Simulation summary

At the r²SCAN on HSE06 geometries level, N_{O} in bixbyite In₂O₃ (Ia-3) (charge 0, spin 1/2, about C1 symmetry, nucleus: In with 5 O at 2.17 to 2.21 Å and 1 N at 2.19 Å, 2.19 Å from the atom with the most spin) (remark: the isotropic part lacks core polarization) shows an indium-115 isotropic HFC constant of -169 MHz and an anisotropic ¹¹⁵In hyperfine interaction constant b (A∥ = a + 2b) of -2.52 MHz.